First-principles data

At the HSE06 level, a vacancy of O in ZrSiO4 (I41/amd) (charge +1, spin 1/2, about Cs symmetry, nucleus: Zr with 7 O at 2.03 to 2.27 Å, 3.78 Å from the atom with the most spin) (remark: this charge is never the stable one) shows a quadrupole coupling eQVzz/h of ⁹¹Zr of -53.9 MHz, a field-gradient asymmetry η of 0.24, a net spin on the atom (in its Voronoi cell) of 0.073 electrons, a net s spin on the atom (in its PAW sphere) of 0.004 electrons, a net p spin on the atom (in its PAW sphere) of 0.002 electrons and a net d spin on the atom (in its PAW sphere) of 0.018 electrons. At the DD-PBE0 on HSE06 geometries level, N replacing O paired with C replacing O (NO–CO) in monoclinic zirconium(IV) oxide (P2_1/c) (charge +2, spin 1/2, on the O site with 3 Zr at a mean 2.09 Å and the O site with 3 Zr at a mean 2.09 Å, about C1 symmetry, nucleus: Zr with 6 O at 2.04 to 2.29 Å and 1 C at 2.41 Å, 2.41 Å from the atom with the most spin) (remark: not checked against measurements) shows a quadrupole coupling eQVzz/h of ⁹¹Zr of -32.3 MHz. At the DD-PBE0 on HSE06 geometries level, an interstitial Na atom paired with Zr replacing Si (Na_i–Zr_Si) in alpha-quartz silicon(IV) oxide (P3_221) (charge 0, spin 1/2, about C1 symmetry, nucleus: Zr with 4 O at 1.97 to 2.06 Å, part of the defect and with the most spin) (remark: not checked against measurements; this charge is never the stable one) shows a quadrupole coupling eQVzz/h of ⁹¹Zr of 67.0 MHz. At the DD-PBE0 on HSE06 geometries level, W on Hf's site next to a vacancy of Hf in HfZrO4 (Pc) (polar orthorhombic phase, Hf and Zr in alternate (001) planes, charge -1, spin 1/2, about C1 symmetry, nucleus: Zr with 7 O at 2.01 to 2.28 Å, 2.15 Å from the atom with the most spin) (remark: this charge is never the stable one) shows a quadrupole coupling eQVzz/h of ⁹¹Zr of -17.7 MHz and a net spin on the atom (in its Voronoi cell) of -0.010 electrons. At the DD-PBE0 on HSE06 geometries level, Zr replacing Al paired with Ca replacing Al (ZrAl–CaAl) in aluminium nitride (AlN) (charge +1, spin 1/2, about C1 symmetry, nucleus: Zr with 4 N at 1.99 to 2.07 Å, part of the defect, 4.73 Å from the atom with the most spin) shows a quadrupole coupling eQVzz/h of ⁹¹Zr of -25.6 MHz and a net spin on the atom (in its Voronoi cell) of 0.000 electrons. According to r2SCAN on HSE06 geometries, Zr replacing Hf paired with La replacing Hf (ZrHf–LaHf) in monoclinic hafnium(IV) oxide (P2_1/c) (charge 0, spin 1/2, about C1 symmetry, nucleus: Zr with 7 O at 1.97 to 2.27 Å, part of the defect, 3.89 Å from the atom with the most spin) has a quadrupole coupling eQVzz/h of ⁹¹Zr of 30.0 MHz and a net spin on the atom (in its Voronoi cell) of 0.000 electrons.